Computed values

Task: estimate the r²SCAN result for a film, in (100) orientation, of VZnGa2 (approximately 9 Å thick, with Nb on the outermost V sites).
Answer: calculated bandgap 0.00 eV

Q: What does TASK give for Si replacing Bi in SrBi2Al2O7 (space group R32, no. 155) (substituted fraction x = 1/8)?
A: The net spin magnetic moment per cell is 0.997 μB and the largest on-site spin moment is 0.261 μB.

Task: estimate the r²SCAN result for a neutral Pd antisite on the Au site in Ba2PdAu6Si (space group R-3m, no. 166) (30 atoms per supercell, pure elements as reference).
Answer: ΔEf -0.19 eV

Task: estimate the rVV10 result for a sheet of SnAt2 (space group P63mc) (3 layers).
Answer: calculated bandgap 1.19 eV

Q: What does HSE06 give for Mn2Co2Ni2Au2N (space group Fmmm, no. 69) (remark: doubtful: it includes the strain energy of another functional's geometry)?
A: The ΔH_mix relative to Mn2Ni4Au2N (I4/mmm) and Mn2Co4Au2N (I4/mmm) is -7.235 meV per atom.

Q: What does PBEsol give for Cd replacing Ti in orthorhombic BaTiO3 (12.5% Cd substitution)?
A: The a-axis lattice constant is 4.018 Å, the b-axis lattice constant is 5.684 Å, the cell length c is 5.697 Å, the ⟨d⟩ from the doped site to its 6 NNs is 2.181 Å and the volume change per atom is 2.548 %.

Task: estimate the PET-OMAD-S (machine-learned potential) result for the (11-20) surface of Ge6SiC (space group R3m) (9.5 Å film).
Answer: surface energy 0.78 J m⁻²

Q: What does HSE12s give for the (010) facet of Sc3CoAg2 (space group Cmmm, no. 65) (slab thickness = 20.5 Å)?
A: The density of states N(E) averaged over approximately EF ± 0.2 eV is 0.657 states/eV per atom.

Q: What does HSE06 give for a (110) film of Ir2CoGe4 (about 10 Å thick (on the ordered crystal's own axes), with Si for the outermost Ge)?
A: The work function is 4.86 eV.

Q: What does HSE03 give for Ti3Rh2Au (space group P4/mmm, no. 123)?
A: The density of states N(E) averaged over approximately EF ± 0.4 eV is 0.558 states/eV per atom, the spin polarization P close to the Fermi level is 4.33 % and the largest on-site spin moment is 0.992 μB.

Task: estimate the MACE-MPA-0 (machine-learned potential) result for LaY3LuP5 (space group Cm, no. 8).
Answer: Hill shear modulus 57.42 GPa, Young's modulus (Voigt–Reuss–Hill average) 141.2 GPa, maximum zone-centre phonon frequency ω_max of the modelled cell 282.5 cm^-1, Poisson's ratio (Voigt–Reuss–Hill average) 0.229, isotropic aggregate VP 5.598 km s⁻¹ and S-wave velocity of the polycrystalline material 3.318 km s⁻¹

Task: estimate the LDA result for TiMnCrO6 (space group P312, no. 149) (remark: not the ground state).
Answer: density of states N(E) averaged over approximately EF ± 0.4 eV 0.415 states/eV per atom, spin polarization P close to the Fermi level 67.36 % and largest on-site spin moment 2.315 μB

Task: estimate the SOGGA result for Sc2Ni2Si (space group Immm, no. 71).
Answer: density of states N(E) averaged over approximately EF ± 0.2 eV 0.805 states/eV per atom

Q: What does r²SCAN+SOC give for the neutral Pd vacancy in Pt2PdZn4 (space group I4/mmm, no. 139) (supercell size: 28 atoms)?
A: The density of states N(E) averaged over approximately EF ± 0.4 eV is 0.254 states/eV per atom.

Task: estimate the r²SCAN result for Ti2Pt2InBi (space group I-42d, no. 122).
Answer: mh* (harmonic average over directions) 0.707 mₑ

Q: What does HSE06 give for O replacing P in ZnSnPSb (space group I2_12_12_1, no. 24) (substituted fraction x = 1/8)?
A: The calculated E_LUMO − E_HOMO is 0.000 eV.